Calculated properties

Calculations on LaMnAs (#129) with rVV10 yield a calculated band gap of 0.00 eV. Calculations on GaIn3As4 (P2/m) (at 3 GPa) with DFT (r2SCAN) yield a volume of 21.4 Å³ per atom.